Relaxed structures from a DFT study of an O vacancy near the interface of Al2O3 on Al0.25Ga0.75N(0001)

They can include metastable forms and reference structures, such as a clean host or a free molecule. Learned potentials proposed many of the starting structures, and made any amorphous part.

A periodic cell (Al71Ga56H4N75O78, charge +1, net moment 1 μB), relaxed in r2SCAN:
284
Lattice="11.4785 0 0 -0.4415 11.47 0 -0.3357 -0.4538 23.5157" pbc="T T T"
N 3.49 0.887 0.019
N 5.577 3.177 0.032
N 2.529 3.999 0.129
N 10.949 4.796 0.124
N 7.843 5.494 0.065
N 0.803 10.094 0.06
N 0.355 1.684 0.201
N 8.722 2.397 0.153
N 4.711 6.289 0.204
N 6.919 8.593 0.19
N 6.535 0.163 0.319
N 1.734 7.081 0.28
N 10.041 7.846 0.328
N 3.946 9.328 0.26
N 9.115 10.923 0.335
Al 5.174 1.458 0.732
Ga 2.178 2.179 0.732
Ga 7.348 3.72 0.691
Ga 10.473 3.006 0.757
Ga 4.322 4.463 0.772
Ga 1.22 5.256 0.814
Ga 9.568 6.003 0.815
Ga 6.538 6.762 0.786
Ga 2.563 10.623 0.766
Ga 10.957 11.34 0.813
Al 8.281 0.719 0.886
Al 3.484 7.571 0.851
Ga 0.355 8.355 0.855
Ga 8.666 9.093 0.905
Al 5.664 9.837 0.867
N 5.164 1.394 2.674
N 2.147 2.169 2.704
N 10.509 2.97 2.708
N 7.39 3.727 2.688
N 4.31 4.49 2.729
N 6.515 6.799 2.739
N 3.391 7.56 2.736
N 2.546 10.67 2.725
N 8.232 0.683 2.764
N 1.233 5.306 2.763
N 9.605 6.015 2.766
N 0.388 8.309 2.795
N 8.717 9.092 2.82
N 5.653 9.894 2.751
N 10.943 11.372 2.755
Al 6.494 0.184 3.344
Al 3.437 0.933 3.34
Ga 5.632 3.193 3.323
Ga 2.541 3.976 3.345
Ga 0.358 1.699 3.357
Ga 8.727 2.476 3.355
Ga 10.943 4.748 3.38
Ga 7.824 5.503 3.359
Ga 4.745 6.284 3.354
Al 1.676 7.047 3.379
Ga 10.063 7.808 3.384
Ga 6.943 8.581 3.408
Ga 3.862 9.365 3.351
Ga 0.803 10.117 3.401
Ga 9.157 10.893 3.395
N 6.51 0.179 5.246
N 3.397 0.897 5.259
N 0.305 1.722 5.318
N 8.775 2.477 5.314
N 5.636 3.214 5.282
N 2.535 3.977 5.299
N 10.919 4.707 5.341
N 7.802 5.546 5.313
N 4.785 6.317 5.313
N 1.656 7.039 5.278
N 10.027 7.84 5.336
N 3.83 9.391 5.304
N 0.819 10.129 5.349
N 9.163 10.84 5.35
N 6.977 8.564 5.36
Ga 8.274 0.682 5.922
Ga 5.166 1.43 5.904
Ga 2.091 2.191 5.943
Al 10.496 2.959 5.944
Ga 7.407 3.734 5.913
Ga 4.312 4.508 5.886
Ga 1.213 5.257 5.945
Ga 9.598 6.027 5.916
Al 6.521 6.807 5.907
Ga 3.42 7.586 5.916
Ga 0.338 8.33 5.938
Al 8.723 9.086 5.927
Ga 5.621 9.869 5.919
Al 2.544 10.634 5.93
Ga 11.38 -0.082 5.96
N 4.262 4.498 7.829
N 6.523 6.809 7.797
N 8.738 9.096 7.825
N 2.56 10.612 7.838
N -0.069 -0.053 7.926
N 8.272 0.708 7.885
N 5.149 1.447 7.86
N 2.051 2.227 7.928
N 10.489 2.906 7.857
N 7.432 3.701 7.869
N 1.242 5.231 7.924
N 9.609 6.014 7.861
N 3.422 7.634 7.873
N 0.337 8.323 7.892
N 5.569 9.878 7.875
Ga 5.622 3.24 8.43
Ga 4.744 6.305 8.402
Ga 6.948 8.618 8.436
Ga 6.491 0.195 8.503
Ga 3.388 0.926 8.518
Al 0.32 1.691 8.531
Al 8.74 2.45 8.456
Al 2.564 3.975 8.466
Ga 10.899 4.722 8.496
Ga 7.832 5.525 8.457
Ga 1.67 7.058 8.5
Ga 10.045 7.795 8.499
Al 3.843 9.383 8.488
Ga 0.804 10.099 8.537
Ga 9.176 10.882 8.485
N 8.768 2.467 10.345
N 4.745 6.289 10.321
N 5.6 3.277 10.371
N 2.644 3.989 10.375
N 7.802 5.54 10.41
N 6.915 8.694 10.377
N 3.835 9.427 10.407
N 9.183 10.874 10.435
N 6.445 0.208 10.476
N 3.36 0.899 10.51
N 0.289 1.679 10.486
N 10.868 4.698 10.474
N 1.681 7.04 10.477
N 10.046 7.762 10.451
N 0.85 10.056 10.525
Ga 7.401 3.72 10.907
Ga 1.227 5.211 10.873
Ga 6.481 6.857 10.935
Ga 5.12 1.531 11.033
Ga 2.067 2.247 11.047
Al 10.451 2.932 11.032
Al 4.374 4.57 10.96
Ga 3.478 7.593 10.988
Ga 8.721 9.097 10.991
Al 5.587 9.909 10.995
Ga -0.099 -0.186 11.132
Ga 8.267 0.689 11.055
Ga 0.322 8.255 11.131
Al 2.543 10.624 11.14
Ga 9.531 6.006 11.163
H 8.307 0.698 12.591
O 4.753 4.773 12.711
O 1.166 5.023 12.705
O 6.543 7.294 12.714
O 7.351 3.374 12.751
O 3.84 7.458 12.802
O 8.988 8.908 12.819
O 5.338 9.901 12.752
O 4.75 2.057 12.872
O 10.411 2.969 12.864
O -0.366 10.654 12.944
O 1.865 2.494 12.956
O 8.986 6.074 13.006
O 0.194 7.862 13.033
O 2.564 10.87 13.043
Al 8.092 7.578 13.535
Al 5.718 3.431 13.607
Al 8.777 2.836 13.728
Al 0.499 3.609 13.654
Al 5.297 8.237 13.709
Al 3.97 5.978 13.818
Al 0.831 6.383 13.782
Al 10.469 9.077 13.939
Al 4.205 10.692 13.857
Al 3.312 2.304 13.96
Al 0.976 11 14.061
O 8.684 1.263 14.617
O -0.364 5.322 14.579
O 2.386 6.169 14.662
O 6.946 8.514 14.745
O 4.138 3.694 14.824
Al 9.331 5.678 14.794
O 5.367 0.457 14.922
O 5.083 6.74 14.933
O 4.261 9.292 14.901
O 0.532 0.744 15.034
O 9.018 3.923 15.049
O 9.61 7.589 14.975
O 6.649 2.894 15.093
O 0.736 9.575 15.095
O 9.464 10.18 15.106
Al 10.199 0.429 15.217
Al 7.038 1.091 15.427
O 0.875 3.342 15.378
O 7.52 5.829 15.5
Al 7.992 9.507 15.816
Al 6.501 7.2 16.02
Al 7.507 4.117 16.187
Al -0.105 4.741 16.327
Al 2.353 6.361 16.426
O 7.206 10.969 16.351
Al 0.603 1.928 16.532
Al 4.686 0.801 16.577
Al 4.365 3.92 16.58
Al 4.043 9.027 16.599
O 10.362 1.298 16.713
O 2.527 8.105 16.737
O 9.744 5.677 16.795
Al 0.986 9.09 16.765
O 0.726 6.168 16.857
Al 9.655 7.461 16.916
O 7.987 8.147 16.965
O 6.28 1.371 17.104
O 3.859 2.285 17.118
O 5.947 4.436 17.238
O 5.32 7.934 17.235
O 3.261 5.127 17.299
O 10.8 8.784 17.287
O 3.991 10.675 17.336
O -0.17 3.407 17.539
O 8.512 3.682 17.663
Al 7.259 0.229 17.936
O 1.565 1.305 17.949
Al 9.663 2.378 17.922
O 1.577 9.8 18.342
O 8.571 1.078 18.609
Al 9.084 5.234 18.554
Al 3.282 2.248 18.828
O 9.73 7.11 18.844
Al 5.076 7.574 18.961
Al 10.288 9.213 18.965
Al 1.548 -0.089 19.082
Al 5.898 4.545 19.073
O 5.94 10.697 19.098
O 2.112 3.592 19.197
O 8.69 10.014 19.186
O -0.611 10.924 19.166
Al 0.289 3.386 19.34
Al 2.927 5.226 19.254
O 4.651 5.913 19.308
O 1.69 6.564 19.35
O 3.755 8.737 19.259
Al 4.123 10.568 19.277
O 3.43 0.529 19.458
O 10.604 2.059 19.464
O 4.794 3.183 19.521
O 10.653 4.848 19.471
Al 1.95 8.368 19.521
Al 9.891 0.4 19.581
O 7.541 5.117 19.572
Al -0.182 6.575 19.689
Al 7.135 9.578 19.736
O 6.508 7.995 19.814
O 0.123 8.428 19.942
O 1.597 -0.345 21.004
O 6.717 1.987 21.208
O 0.55 3.543 21.217
O 3.042 5.035 21.174
O 3.992 10.53 21.203
O 9.303 0.527 21.289
O 2.052 8.59 21.339
O 3.398 2.204 21.42
Al 5.23 2.844 21.43
O 5.795 4.672 21.407
O 8.94 3.761 21.47
Al 7.595 5.043 21.517
O 10.812 6.284 21.451
O 7.247 9.666 21.5
Al 3.18 0.38 21.568
O 8.021 6.839 21.607
O 4.82 7.555 21.593
O 10.025 9.2 21.613
Al 0.477 9.52 21.628
Al 10.593 4.465 21.734
Al 8.332 2.036 21.777
Al 2.237 3.557 21.769
Al 6.626 7.985 21.769
Al 4.468 5.807 21.855
Al 3.669 8.915 21.918
Al 9.63 7.46 22.018
Al 8.752 10.396 22.037
H 0.013 1.208 22.695
H 6.229 -0.308 22.809
H 1.363 6.646 22.774

A periodic cell (Al71Ga56H4N75O78, charge +1, net moment 1 μB), relaxed in r2SCAN:
284
Lattice="11.4785 0 0 -0.4415 11.47 0 -0.3357 -0.4538 23.5157" pbc="T T T"
N 3.486 0.913 0.038
N 5.589 3.195 0.018
N 2.551 3.994 0.084
N 7.885 5.514 0.087
N 0.807 10.112 0.053
N 0.363 1.694 0.205
N 8.756 2.411 0.177
N 10.974 4.805 0.151
N 4.722 6.312 0.197
N 6.93 8.611 0.181
N 3.956 9.362 0.238
N 6.544 0.186 0.313
N 1.751 7.095 0.269
N 10.059 7.855 0.326
N 9.116 10.931 0.327
Al 5.189 1.471 0.735
Ga 2.17 2.204 0.749
Ga 7.389 3.74 0.705
Ga 10.498 3.018 0.785
Ga 4.327 4.492 0.758
Ga 1.252 5.267 0.807
Ga 9.6 6.021 0.839
Ga 6.556 6.779 0.778
Al 3.5 7.596 0.838
Ga 2.563 10.626 0.776
Ga 10.956 11.348 0.809
Al 8.296 0.73 0.892
Ga 0.368 8.367 0.853
Ga 8.678 9.101 0.901
Al 5.676 9.854 0.857
N 5.176 1.406 2.666
N 2.157 2.179 2.707
N 10.527 2.977 2.725
N 7.403 3.733 2.688
N 4.321 4.497 2.712
N 6.529 6.806 2.731
N 3.404 7.572 2.724
N 5.664 9.902 2.741
N 2.556 10.678 2.724
N 8.245 0.69 2.765
N 1.257 5.311 2.754
N 9.626 6.022 2.781
N 0.404 8.315 2.791
N 8.731 9.096 2.815
N 10.954 11.377 2.751
Al 6.507 0.19 3.341
Al 3.448 0.94 3.341
Ga 5.643 3.204 3.323
Ga 4.757 6.294 3.346
Ga 0.371 1.699 3.369
Ga 8.743 2.481 3.361
Ga 2.557 3.984 3.352
Ga 10.966 4.755 3.391
Ga 7.839 5.514 3.36
Al 1.693 7.053 3.376
Ga 10.079 7.817 3.39
Ga 6.955 8.587 3.403
Ga 3.876 9.371 3.351
Ga 0.811 10.121 3.404
Ga 9.169 10.895 3.397
N 6.521 0.179 5.238
N 3.41 0.897 5.254
N 0.32 1.719 5.321
N 8.791 2.478 5.313
N 5.648 3.217 5.276
N 2.546 3.975 5.298
N 10.937 4.705 5.346
N 7.815 5.548 5.309
N 4.794 6.317 5.303
N 1.668 7.034 5.274
N 10.042 7.84 5.335
N 3.841 9.386 5.298
N 0.831 10.125 5.348
N 9.178 10.837 5.347
N 6.989 8.563 5.352
Ga 8.287 0.68 5.916
Ga 5.181 1.431 5.901
Ga 7.423 3.736 5.91
Ga 4.32 4.51 5.888
Ga 9.613 6.026 5.918
Al 6.529 6.807 5.904
Ga 3.429 7.582 5.921
Ga 0.353 8.324 5.944
Al 8.735 9.081 5.927
Ga 5.633 9.867 5.915
Al 2.557 10.631 5.927
Ga -0.084 -0.085 5.968
Ga 2.105 2.19 5.951
Al 10.513 2.957 5.951
Ga 1.228 5.255 5.96
N 5.168 1.444 7.85
N 4.264 4.493 7.825
N 6.525 6.801 7.79
N 8.747 9.082 7.82
N 2.573 10.601 7.827
N -0.053 -0.06 7.929
N 8.287 0.7 7.869
N 2.067 2.216 7.93
N 10.509 2.895 7.862
N 7.452 3.698 7.857
N 1.253 5.214 7.936
N 9.625 6.007 7.858
N 3.424 7.621 7.877
N 0.351 8.306 7.894
N 5.578 9.869 7.864
Al 8.755 2.44 8.45
Ga 5.637 3.244 8.414
Ga 4.749 6.294 8.409
Ga 6.954 8.609 8.434
Ga 6.509 0.184 8.49
Ga 3.408 0.912 8.509
Al 0.341 1.682 8.549
Al 2.574 3.958 8.487
Ga 10.905 4.711 8.512
Ga 7.844 5.525 8.451
Ga 1.674 7.037 8.523
Ga 10.057 7.786 8.507
Al 3.852 9.372 8.483
Ga 0.819 10.083 8.534
Ga 9.186 10.87 8.473
N 8.78 2.448 10.332
N 5.619 3.293 10.337
N 4.742 6.27 10.328
N 2.649 3.953 10.404
N 7.812 5.543 10.395
N 6.912 8.681 10.37
N 3.838 9.407 10.396
N 9.189 10.852 10.41
N 6.471 0.189 10.453
N 3.403 0.867 10.486
N 0.323 1.664 10.515
N 10.86 4.678 10.486
N 1.675 6.996 10.506
N 10.053 7.751 10.453
N 0.864 10.031 10.508
Ga 7.423 3.719 10.879
Ga 1.219 5.158 10.913
Ga 6.481 6.845 10.93
Ga 8.285 0.669 11.049
Ga 5.168 1.53 10.982
Al 4.375 4.549 10.98
Ga 3.474 7.578 10.984
Ga 8.719 9.081 10.983
Al 5.588 9.901 10.991
Ga 2.133 2.189 11.093
Al 10.45 2.906 11.053
Al 2.549 10.607 11.126
Ga -0.538 11.25 11.107
Ga 9.529 6.001 11.18
Ga 0.323 8.238 11.162
H 8.352 0.655 12.58
O 4.83 2.157 12.73
O 7.372 3.442 12.717
O 1.109 4.845 12.747
O 4.703 4.809 12.745
O 6.513 7.272 12.71
O 5.306 9.898 12.743
O 3.799 7.482 12.806
O 8.94 8.884 12.806
O 10.413 2.885 12.881
O -0.399 10.531 12.879
O 2.045 2.252 13.041
O 8.963 6.064 13.013
O 0.173 7.79 13.04
O 2.511 10.877 13.028
Al 8.056 7.565 13.549
Al 0.622 3.297 13.595
Al 5.719 3.509 13.558
Al 5.28 8.236 13.697
Al 8.719 2.844 13.761
Al 3.917 6.016 13.817
Al 0.788 6.278 13.764
Al 4.142 10.663 13.847
Al 10.4 9.055 13.942
Al 3.615 1.979 14.045
Al 0.87 11.019 14.017
O 8.464 1.272 14.599
O 5.01 0.666 14.715
O -0.408 5.467 14.704
O 2.344 6.113 14.662
O 6.882 8.495 14.737
O 0.274 0.809 14.783
Al 9.307 5.685 14.807
O 4.124 3.494 14.892
O 5.038 6.731 14.937
O 4.252 9.285 14.887
O 6.624 3.012 15.02
O 9.518 7.612 14.972
Al 9.971 0.443 15.131
O 9.034 3.923 15.084
O 0.645 9.633 15.108
O 9.321 10.184 15.089
O 0.785 3.317 15.335
Al 6.68 1.187 15.438
O 7.5 5.831 15.522
Al 7.829 9.567 15.817
Al 6.448 7.188 16.018
Al 7.489 4.099 16.205
Al 0.46 1.847 16.348
Al -0.138 4.696 16.324
O 6.926 10.978 16.304
Al 2.317 6.293 16.434
O 10.249 1.264 16.645
Al 4.366 3.823 16.626
Al 3.973 8.995 16.56
O 2.453 8.062 16.68
O 9.707 5.714 16.842
Al 0.934 9.076 16.75
Al 9.556 7.493 16.883
Al 3.369 0.71 17.047
O 0.762 5.993 17.029
O 7.906 8.196 16.973
O 6.24 1.611 17.085
O 5.254 7.925 17.233
O 5.94 4.454 17.263
O 3.302 5.128 17.33
O 10.764 8.743 17.283
O 3.807 10.617 17.303
O 1.558 0.791 17.381
O 3.727 2.391 17.444
O -0.148 3.301 17.521
O 8.517 3.683 17.693
Al 7.086 0.376 17.863
Al 9.618 2.325 17.904
O 1.542 9.709 18.363
Al 9.087 5.243 18.547
O 8.522 1.022 18.594
O 9.7 7.151 18.89
Al 1.479 -0.173 19.009
Al 5.061 7.58 18.961
Al 10.231 9.129 18.977
O 5.852 10.753 19.049
Al 5.965 4.601 19.06
O -0.649 10.872 19.129
O 3.324 0.539 19.157
Al 2.913 5.24 19.219
Al 4.059 10.544 19.21
Al 3.529 2.371 19.255
Al 0.256 3.381 19.327
O 2.121 3.544 19.283
O 3.729 8.716 19.297
O 8.672 9.994 19.251
O 10.637 1.979 19.417
O 10.66 4.846 19.426
O 4.67 5.912 19.353
O 1.69 6.554 19.412
Al 9.843 0.337 19.552
O 7.573 5.156 19.6
Al 1.928 8.341 19.554
O 5.006 3.225 19.702
Al -0.192 6.56 19.672
Al 7.065 9.661 19.711
O 6.484 8.053 19.805
O 0.103 8.41 19.975
O 1.58 -0.338 20.957
O 3.901 10.596 21.135
O 3.337 2.133 21.234
O 0.512 3.529 21.217
O 3.078 5.011 21.168
O 9.342 0.532 21.292
O 6.793 1.951 21.278
O 10.798 6.265 21.445
O 2.035 8.606 21.361
Al 5.404 2.915 21.542
O 8.965 3.776 21.483
O 5.861 4.737 21.508
Al 7.641 5.092 21.544
O 7.189 9.732 21.493
O 8.022 6.885 21.611
O 4.817 7.59 21.596
O 10.012 9.207 21.628
Al 0.45 9.518 21.617
Al 3.1 0.355 21.663
Al 2.214 3.556 21.714
Al 8.408 2.038 21.803
Al 10.601 4.471 21.778
Al 4.482 5.834 21.841
Al 6.623 8.027 21.751
Al 3.662 8.949 21.887
Al 9.64 7.468 22.014
Al 8.731 10.401 22.023
H 0.009 1.228 22.699
H 6.262 -0.275 22.804
H 1.378 6.665 22.763

A periodic cell (Al71Ga56H4N75O78, charge +2), relaxed in r2SCAN:
284
Lattice="11.4785 0 0 -0.4415 11.47 0 -0.3357 -0.4538 23.5157" pbc="T T T"
N 3.501 0.916 0.037
N 0.824 10.127 0.029
N 2.562 3.998 0.1
N 10.983 4.812 0.14
N 7.887 5.506 0.09
N 0.369 1.701 0.197
N 8.758 2.407 0.168
N 4.732 6.301 0.226
N 6.94 8.595 0.21
N 6.553 0.176 0.31
N 1.761 7.099 0.275
N 10.073 7.864 0.337
N 3.964 9.349 0.263
N 9.128 10.928 0.335
Al 5.201 1.471 0.734
Ga 2.176 2.205 0.748
Ga 7.388 3.734 0.699
Ga 10.499 3.026 0.776
Ga 4.337 4.48 0.771
Ga 1.254 5.273 0.812
Ga 9.606 6.022 0.836
Ga 6.564 6.765 0.806
Ga 0.383 8.378 0.85
Ga 2.575 10.628 0.775
Ga 10.969 11.356 0.806
Al 8.302 0.728 0.89
Al 3.506 7.587 0.859
Ga 8.687 9.099 0.916
Al 5.684 9.847 0.872
N 5.174 1.411 2.662
N 2.15 2.184 2.703
N 10.516 2.985 2.715
N 7.394 3.736 2.681
N 4.318 4.498 2.72
N 6.526 6.808 2.748
N 3.401 7.575 2.737
N 2.552 10.685 2.72
N 10.949 11.385 2.744
N 8.239 0.694 2.761
N 1.248 5.319 2.757
N 9.618 6.029 2.777
N 0.4 8.327 2.787
N 8.726 9.101 2.826
N 5.663 9.908 2.752
Al 6.502 0.198 3.345
Al 3.443 0.948 3.334
Ga 5.638 3.208 3.327
Ga 2.549 3.991 3.348
Ga 0.358 1.708 3.359
Ga 8.732 2.486 3.355
Ga 10.954 4.761 3.386
Ga 7.835 5.513 3.364
Ga 4.752 6.296 3.355
Al 1.684 7.064 3.375
Ga 10.075 7.822 3.389
Ga 6.951 8.591 3.413
Ga 3.871 9.379 3.351
Ga 0.806 10.132 3.398
Ga 9.163 10.904 3.395
N 6.504 0.197 5.243
N 3.393 0.911 5.245
N 0.29 1.731 5.31
N 8.765 2.49 5.307
N 5.629 3.23 5.278
N 2.527 3.99 5.294
N 10.909 4.716 5.34
N 7.796 5.553 5.311
N 4.779 6.329 5.309
N 1.651 7.055 5.269
N 10.025 7.849 5.336
N 3.826 9.404 5.297
N 0.811 10.141 5.339
N 9.156 10.852 5.344
N 6.972 8.572 5.361
Ga 8.27 0.697 5.92
Ga 5.158 1.449 5.901
Ga 2.076 2.2 5.923
Al 10.48 2.968 5.943
Ga 7.401 3.744 5.916
Ga 4.303 4.523 5.882
Ga 1.2 5.275 5.931
Ga 9.586 6.036 5.919
Al 6.516 6.812 5.909
Ga 3.414 7.599 5.908
Ga 0.333 8.344 5.935
Al 8.72 9.096 5.92
Ga 5.617 9.883 5.91
Al 2.535 10.647 5.913
Ga 11.372 -0.074 5.956
N 4.232 4.519 7.823
N 6.509 6.805 7.802
N 8.726 9.104 7.813
N 2.539 10.624 7.812
N -0.086 -0.049 7.917
N 8.26 0.721 7.879
N 5.127 1.476 7.857
N 2.014 2.232 7.894
N 10.455 2.911 7.856
N 7.41 3.706 7.867
N 1.208 5.25 7.898
N 9.577 6.019 7.864
N 3.406 7.65 7.865
N 0.321 8.336 7.888
N 5.559 9.892 7.862
Ga 5.601 3.276 8.43
Al 2.515 3.981 8.415
Ga 4.724 6.322 8.396
Ga 6.938 8.622 8.411
Ga 6.477 0.217 8.477
Ga 3.354 0.939 8.479
Al 0.286 1.696 8.514
Al 8.706 2.46 8.479
Ga 10.871 4.726 8.482
Ga 7.809 5.511 8.483
Ga 1.652 7.067 8.484
Ga 10.027 7.8 8.486
Al 3.826 9.407 8.46
Ga 0.791 10.112 8.53
Ga 9.159 10.888 8.475
N 2.55 3.982 10.3
N 4.713 6.318 10.331
N 6.904 8.692 10.347
N 6.416 0.243 10.441
N 8.708 2.473 10.377
N 5.539 3.35 10.375
N 7.763 5.502 10.449
N 10.023 7.756 10.438
N 3.818 9.468 10.37
N 9.163 10.871 10.42
N 3.308 0.917 10.459
N 0.234 1.675 10.473
N 10.828 4.69 10.452
N 1.663 7.049 10.463
N 0.84 10.069 10.526
Ga 5.069 1.568 10.929
Al 4.232 4.612 10.89
Ga 1.178 5.221 10.851
Ga 6.467 6.864 10.908
Al 5.584 9.93 10.921
Ga 1.999 2.245 10.997
Al 10.402 2.933 11.036
Ga 7.326 3.685 11.03
Ga 3.452 7.649 10.951
Ga 8.704 9.098 10.971
Ga -0.125 -0.185 11.119
Ga 8.238 0.679 11.072
Ga 9.508 5.993 11.141
Ga 0.301 8.264 11.098
Al 2.538 10.657 11.13
H 8.306 0.567 12.599
O 4.616 2.161 12.692
O 3.92 4.818 12.667
O 1.027 5.07 12.677
O 6.527 7.269 12.698
O 5.42 9.915 12.669
O 3.827 7.663 12.771
O 8.977 8.9 12.802
O 1.849 2.631 12.913
O 10.377 2.956 12.867
O 7.269 3.087 12.868
O -0.362 10.664 12.946
O 8.981 6.051 12.997
O 0.169 7.895 13.007
O 2.633 10.939 13.058
Al 3.417 3.258 13.388
Al 8.091 7.554 13.498
Al 0.428 3.639 13.648
Al 5.355 8.333 13.661
Al 8.791 2.748 13.813
Al 3.851 6.223 13.758
Al 0.755 6.415 13.766
Al 4.363 10.822 13.755
Al 5.845 2.52 13.947
Al 10.463 9.072 13.898
Al 1.03 10.953 14.018
O 5.761 0.692 14.432
O 8.807 1.155 14.634
O -0.376 5.347 14.612
O 2.317 6.226 14.643
O 6.995 8.494 14.725
Al 9.32 5.665 14.778
O 4.392 3.473 14.859
O 5.043 6.828 14.883
O 4.399 9.46 14.861
O 0.681 0.728 15.026
O 9.622 7.575 14.964
O 9.081 3.912 15.065
O 0.816 9.558 15.079
O 9.551 10.142 15.118
Al 10.333 0.387 15.198
O 6.905 2.717 15.351
O 0.858 3.358 15.363
Al 7.163 0.919 15.548
O 7.523 5.794 15.488
Al 8.086 9.436 15.8
Al 6.516 7.176 15.983
Al 7.596 4.103 16.24
Al -0.1 4.726 16.337
Al 2.344 6.364 16.417
O 7.289 10.867 16.397
Al 0.678 1.92 16.519
Al 4.104 8.994 16.5
Al 4.425 3.914 16.594
O 10.451 1.27 16.695
O 2.575 8.1 16.694
Al 1.037 9.087 16.749
O 9.749 5.662 16.827
O 0.736 6.144 16.9
Al 9.704 7.438 16.898
O 8.026 8.093 16.959
O 6.229 1.139 17.178
O 3.312 5.162 17.25
O 5.352 7.905 17.211
O 3.86 2.426 17.345
O 6.008 4.433 17.27
O 10.851 8.763 17.277
O 4.023 10.531 17.339
Al 4.547 0.817 17.409
O -0.107 3.385 17.554
O 8.582 3.661 17.714
O 1.584 1.182 17.899
Al 9.733 2.343 17.905
Al 7.333 0.082 17.994
O 1.619 9.783 18.349
O 8.611 1.052 18.574
Al 9.134 5.221 18.574
O 9.775 7.143 18.865
Al 5.108 7.547 18.93
Al 1.447 -0.145 19.012
Al 10.271 9.128 18.959
O 3.933 0.632 19.141
Al 5.987 4.598 19.08
O 8.678 9.973 19.127
O 5.994 10.566 19.136
Al 3.47 2.387 19.179
O 2.154 3.632 19.23
Al 2.951 5.265 19.236
O -0.649 10.848 19.197
Al 0.32 3.385 19.349
O 4.681 5.896 19.3
O 3.788 8.672 19.33
Al 4.203 10.456 19.323
O 1.722 6.576 19.358
O 10.658 2.023 19.462
O 10.703 4.859 19.469
Al 1.979 8.367 19.538
Al 9.898 0.384 19.584
O 7.611 5.136 19.601
O 4.968 3.253 19.682
Al -0.14 6.576 19.698
Al 7.19 9.451 19.741
O 6.532 7.891 19.83
O 0.158 8.431 19.951
O 1.698 -0.326 20.88
O 6.813 1.978 21.235
O 3.284 2.129 21.195
O 0.558 3.541 21.221
O 3.093 5.03 21.181
O 3.957 10.553 21.196
O 9.337 0.512 21.291
O 2.065 8.597 21.356
Al 5.408 2.919 21.497
O 8.994 3.773 21.486
O 5.876 4.746 21.484
O 10.853 6.292 21.46
O 7.284 9.618 21.495
Al 7.666 5.072 21.553
O 8.073 6.851 21.633
O 4.842 7.565 21.63
O 10.048 9.207 21.6
Al 0.493 9.523 21.59
Al 3.171 0.363 21.671
Al 2.243 3.564 21.743
Al 8.417 2.042 21.799
Al 10.632 4.481 21.761
Al 6.648 7.956 21.806
Al 4.498 5.822 21.884
Al 3.683 8.912 21.924
Al 9.674 7.471 22.031
Al 8.766 10.385 22.041
H 0.02 1.243 22.691
H 6.258 -0.29 22.8
H 1.391 6.667 22.77
N 5.255 2.736 23.507
